First-principles data

crystal; symmetry; case; method; result
Ba4InO (barium indium oxide); #88; (0 0 1) slab, 13.5 Å slab; DFT-r2SCAN; surface formation energy 0.4 J/m²
HfAlC2 (hafnium aluminum carbide); #123; neutral V_C (next to 4 Al and 2 Hf), relative to the pure elements, supercell of 32 atoms; r2SCAN+SOC; E_form -3.2 eV
intermetallic Pd2AuSn4; #166; neutral V_Sn (6-fold site), 28-atom host supercell; HISS; electronic density of states near the Fermi level (within about 0.4 eV) 0.303 states/eV per atom
Ti3Pd3Ge2Si; #189; (10-10) slab, 22.6 Å slab; AM05; electronic density of states near the Fermi level (within about 0.2 eV) 0.681 states/eV per atom
B19 TiAu; Pmma; (100) surface, 4.6 Å film; DFT-HSE06; calculated electronic band gap 0.0 eV
HfTiAg10; I4/mmm; -; optB88-vdW; electronic density of states near the Fermi level (within about 0.4 eV) 0.572 states/eV per atom
La8As3P3N; R-3m; neutral As-on-P antisite, 30-atom cell; DFT-r2SCAN; electronic density of states near the Fermi level (within about 0.4 eV) 0.547 states/eV per atom
PbCdZn2Se4 (lead cadmium zinc selenide); #82; -; DFT-r2SCAN; formation energy per atom -0.7 eV atom⁻¹